DFT results

* Tl3POS3 in P63: r2SCAN+rVV10 E_form -0.78 eV per atom
* NaCaGeO3(OH) in P21: r2SCAN + SOC valence-band spin splitting 0.00 meV, spin splitting Δ_CB 0.00 meV
* B2NiTa2 in P4/mbm, No. 127: r²SCAN real permittivity ε′ at 633 nm 7.2, imaginary part of the dielectric function at 633 nm 19
* PbFe3(P2O7)2 in P21/c: r2SCAN+U principal EFG component V_zz at the Pb site -8.39 ×10²¹ V/m², Pb quadrupolar asymmetry parameter η_Q 0.84
* AmBeF6Rb in P2_1/m, No. 11: r2SCAN shifted to the HSE06 gap static index of refraction (electronic only) 1.47, optical permittivity ε_opt 2.17, refractive index n (λ = 589 nm) 1.48, long-wavelength refractive-index anisotropy 0.011, birefringence value (Δn) at λ = 589 nm 0.011, V_d 100
* ordered Hf2BiSb0.5As0.5 in P-3m1, No. 164: r²SCAN principal EFG component V_zz at the Bi site -7.09 ×10²¹ V/m², Bi quadrupolar asymmetry parameter η_Q 0.00, Bi quadrupolar coupling magnitude 72.4 MHz, max. NQR freq. (Bi) 12.1 MHz, principal EFG component V_zz at the Sb site 2.88 ×10²¹ V/m², Sb quadrupolar asymmetry parameter η_Q 0.00
* Ga2GeSb in I-42d: r2SCAN+rVV10 ⟨ε_2^inter⟩ (800–2500 nm) 6.9
* LiRbS4W in P2_1/m, No. 11: r2SCAN + SOC valence-band spin splitting 0.00 meV, valence-band spin-splitting strength α_v 0.00 eV Å, spin splitting Δ_CB 0.00 meV, spin-splitting parameter α of the conduction band 0.00 eV Å
* FeNi6Pd in P-6m2, No. 187: r²SCAN local magnetic moment on Fe 3.22 Bohr magnetons, local magnetic moment on Pd 0.28 Bohr magnetons
* BMg in R-3m, No. 166: r²SCAN electron occupation of the 2p subshell per boron atom 3.0, B 2p-band center vs. E_F (occupied states) -4.12 eV
* InIr2Ta2 in P4/mbm, No. 127: r²SCAN color coordinate L* 79, redness (a*) 0.00, CIE 1976 b* coordinate -1, C* (CIELAB color) 1
* CoLa8Rh2Ru in P2/m, No. 10: r²SCAN electron occupation of the 4d subshell per ruthenium atom 7.4, Ru 4d-band center vs. E_F (occupied states) -2.14 eV, electron occupation of the 4d subshell per rhodium atom 8.3, Rh 4d-band center vs. E_F (occupied states) -2.90 eV